* Ta$_2$Si (1 1 0) surface (space group #140): DFT (r2SCAN) surface energy 3.06 J/m²
* Al$_7$ScO$_{12}$ (1 0 0) surface (space group #7), alt. termination: DFT (r2SCAN) surface energy 1.71 J/m²
* Ta2Co2GaSb (space group P-4m2), (101) surface, no spin: r2SCAN+rVV10 (remark: may be polar) surface energy 2.47 J/m²
* Ga$_3$InGe$_2$S$_2$ (0 1 0) surface (space group #7): DFT (r2SCAN) surface energy 0.55 J/m²